With MS-B86bl, we obtain for the (10-10) face of hexagonal In1 La3 Mg3 Pd2 in P-62m, hexagonal (thickness t = 19.6 Å) (remark: doubtful: it includes the strain energy of another functional's geometry) a surface energy γ of 0.93 J/m^2.
Calculations on the (11-20) face of rhombohedral Co4 Ir1 Ni2 in R3m, rhombohedral (thickness t = 6.3 Å) with r2SCAN yield a surface energy γ of 2.41 J/m^2.
With SG4, we obtain for the (0 0 1) face of orthorhombic Se3 Y2 in Fddd, orthorhombic (thickness t = 12.1 Å) (remark: doubtful: it includes the strain energy of another functional's geometry) a surface energy γ of 0.47 J/m^2.
With r2SCAN, we obtain for the (10-10) face of trigonal Au5 Cu1 Sn6 in P-31m, trigonal (thickness t = 19.3 Å) a surface energy γ of 0.69 J/m^2.